First-principles data

CsWSO6 [P312] by PET-OMat-S (machine-learned potential) -> Voigt–Reuss–Hill shear modulus 23.50 GPa, Young's modulus (Voigt–Reuss–Hill average) 62.68 GPa, C11 168.2 GPa, C12 109.6 GPa, C13 14.04 GPa, C33 64.95 GPa
CCl2F2 [Fdd2] by PET-MAD-S 1.6+D3(BJ) (machine-learned potential) -> E_f -1.2 eV atom⁻¹
Zr4NbC3N2 [R-3m] by SG4 -> V/N 12 Å^3/atom
Ga3Al5PAs7 [Pm, No. 6], -0.8% uniaxial strain parallel to [001] by HSEsol -> computed Eg 1.8 eV
Pt3RuNi4 [Pmm2] by DFT-HSE06 -> computed Eg 0.0 eV
Cs2CuBrCl6 [I4/mmm, No. 139], +4.5% [001]/[100] shear strain by DFT-HSE06 -> computed Eg 1.6 eV
plutonium iron silicide (PuFe2Si2) [I4/mmm, No. 139] by DFT (LDA) (remark: not the ground state) -> E_f -0.6 eV atom⁻¹
intermetallic ZrScNi7 [Cm, No. 8] by DFT-PBEsol -> E_f -0.4 eV atom⁻¹
intermetallic CoAu4Cu3 [P3m1, No. 156] by PET-OMat-S (machine-learned potential) -> V/N 15 Å^3/atom
tungsten gallium carbide (W2GaC) [R3m, No. 160], using the Nb2GaC cell parameters by DFT-r2SCAN -> near-Fermi-level density of states (DOS, window half-width ≈ 0.2 eV) 0.620 states/eV per atom, avg. Fermi velocity vF 4.912 10⁵ m/s, Voigt–Reuss–Hill shear modulus 69.59 GPa, Young's modulus (Voigt–Reuss–Hill average) 177.2 GPa, C11 222.0 GPa, C12 68.86 GPa
CrSnO2 [P63/mmc], spins up-down-up-down by DFT-r2SCAN -> highest spin moment of any atom 2.756 Bohr magnetons, total energy with respect to the solution started from parallel spins 2.185 meV per Cr atom
intermetallic TiCo4Al5 [P4/mmm, No. 123] by DFT-PBEsol -> near-Fermi-level density of states (DOS, window half-width ≈ 0.2 eV) 0.465 states/eV per atom